Simulation summary

pseudobrookite-type Sc2TiO5, (100) face by r²SCAN => specific surface energy 0.96 J m⁻²
HgBiP in P3m1 by r2SCAN+rVV10 => K_0 32 GPa
BiGeTe3 in No. 162, (0001) face by the study of adsorption in HSE06+D4 (starting from r2SCAN+rVV10's structures) (remark: at this coverage) => hydrogen adsorption energy E_ads at the HSE06-D4 level 1.38 eV
Mn16GeSi15O48 in P1 by PBE0 => mean atomic volume 11.7 Å^3/atom
LaAg4Cd8 in No. 139 by r2SCAN+rVV10 => mean atomic volume 20.7 Å^3/atom
CdZn4Te5 in No. 82, (120) face by r²SCAN => specific surface energy 0.31 J m⁻²
NiIrSi in No. 62 by r²SCAN => heat of formation -0.54 eV per atom
PbTi2O6 in No. 12, (10-1) face by r²SCAN => adsorption energy of intact H2 (r²SCAN) -0.08 eV
Sr2NiGe3 in No. 191 by r²SCAN => D_calc 5.31 g/cm^3, formation energy ΔE_cp relative to the most competing phases -14 meV atom⁻¹, cohesive energy (E_coh) 3.93 eV per atom, DOS(E_F) 0.40 per eV per atom
Ba2Ir3O8 in No. 12 by r²SCAN => mean atomic volume 15.1 Å^3/atom
PtZnGe in No. 216 by r²SCAN => magnetic moment 0.00 Bohr magnetons per atom
AlGeSe3 in No. 162, neutral Se vacancy, Se-rich conditions by r2SCAN+rVV10 => energy of formation 1.42 eV
MgScAlO4 in No. 160 by HSE => heat of formation -3.23 eV per atom
ferroelectric strontium bismuth tantalate, (100) face, same facet, different termination by r²SCAN => specific surface energy 1.29 J m⁻²
ZrSeS in P3m1 by r2SCAN+D4 => ΔE_vac across an isolated layer 0.08 eV
Mn2Ni5Ge in Pbam, (041) surface by the study of adsorption in BEEF-vdW (on RPBE's structures) => standard deviation of the oxygen adsorption energy over the BEEF-vdW ensemble 0.25 eV
Y4C5 in No. 55, face: (2 0 1) by r²SCAN => (201) surface energy (lowest-energy termination) 1.04 J m⁻², (201) work function for the energetically most favorable termination 2.43 eV
cobalt niobate in No. 136 by r2SCAN+rVV10 => magnetic moment 0.00 Bohr magnetons per atom
TiTa3C4 in No. 221 by GGA-PBEsol => calculated VBM–CBM gap 0.00 eV
V5Cr3 in No. 123 by r²SCAN => mean atomic volume 12.6 Å^3/atom
La2MgNiO6 in No. 148 by r²SCAN => mean atomic volume 11.4 Å^3/atom
PbGe3Se4 in No. 31 by r2SCAN+rVV10 => mean atomic volume 25.0 Å^3/atom
TiPt in P-6m2, no spin by r²SCAN => heat of formation -0.59 eV per atom
Pd5Pt3 in No. 166, (11-20) face by r²SCAN => work function Φ 5.03 eV
MnPtZn2 in No. 59, (001) face by RPBE => RPBE adsorption energy of O -0.032 eV
CuAu-ordered Ga2AsP, gap: HSE06, wavelength: 589, thickness: 500 by r2SCAN with independent particles and HSE06's gap, where absorption reaches 1 per μm (remark: by direct transitions alone, 0.14 eV above the indirect gap) => photon energy at which the absorption coefficient reaches 1 μm⁻¹ 2.03 eV
NaLiCdO2 in C2/m by HSE => calculated direct band gap 2.78 eV, calculated E_g^SOC 2.77 eV
Y3MgRu2 in No. 123 by r²SCAN => calculated VBM–CBM gap 0.00 eV
RbMoO2(AsO4) in No. 70, (011) face by r²SCAN (remark: perhaps lowered by a distortion) => specific surface energy 0.34 J m⁻²
HfGaGe in No. 63, (010) face by r²SCAN => adsorption energy of intact H2 (r²SCAN) -0.29 eV
ScPdZn in No. 189, neutral Pd vacancy by r²SCAN => vacancy-induced change in total magnetic moment 0.00 Bohr magnetons
La3BiCu2O8 in No. 38 by r²SCAN => D_calc 7.30 g/cm^3, formation energy ΔE_cp relative to the most competing phases 23 meV atom⁻¹, cohesive energy (E_coh) 5.62 eV per atom